First-principles data

Within r²SCAN+rVV10, the (111) surface of Cs3KNa2Y2(O2)F10 (C2/c) is found to have a surface energy per unit area of 0.5 J/m².

A (2 2 1)-oriented surface of SiCF8 (No. 215) was studied in r²SCAN+rVV10, where its surface energy per unit area equals 0.1 J/m².

A (11-23)-oriented surface of Fe7Ga5Al19 (No. 146) (spin-paired calculation) was studied in r²SCAN (remark: perhaps lowered by a distortion), where its surface energy per unit area equals 1.6 J/m².

Within r²SCAN+U, a (0 0 1)-oriented surface of Na2MgMnF6 (No. 14) is found to have a surface energy per unit area of 0.6 J/m².

The (100) surface of HfZrRh2Sb2 (P-4m2) was studied in r²SCAN (remark: may be polar), where its surface energy per unit area equals 1.7 J/m².

A (1 0 1)-oriented surface of PdHgAs (No. 139) was studied in GGA-PBEsol, where its surface energy per unit area equals 0.8 J/m².

A (1 0 0)-oriented surface of Sr3Mg2CdZn3Sb6 (No. 10) was studied in r²SCAN, where its surface energy per unit area equals 0.4 J/m².

The (010) surface of KCuO2 (Pmmm) was studied in r²SCAN, where its surface energy per unit area equals 0.4 J/m².

Within r²SCAN+rVV10, a (1 0 3)-oriented surface of La3Al2O7 (No. 139) is found to have a surface energy per unit area of 1.6 J/m².

A (1 1 1)-oriented surface of erbium orthoborate (ErBO3) (No. 2) was studied in r²SCAN, where its surface energy per unit area equals 1.1 J/m².

A (0 1 0)-oriented surface of MoRe2Os (No. 25) was studied in r²SCAN, where its surface energy per unit area equals 2.6 J/m².

The (100) surface of Rb2WO3(TeO3) (P-43m) was studied in r²SCAN, where its surface energy per unit area equals 0.4 J/m².